Simulation summary

1. ScTaO$_4$ (No. 7): PBEsol enthalpy of formation -3.27 eV/atom
2. In$_2$Ga$_2$As$_3$N (No. 6): PBEsol atomic volume 21.8 Å³ per atom
3. In2SbI, sheet: PBE+rVV10L (remark: doubtful) ionisation energy 4.74 eV
4. Hg2STe (R3m): r2SCAN N(E) within ~0.2 eV of E$_F$ 0.063 states/eV per atom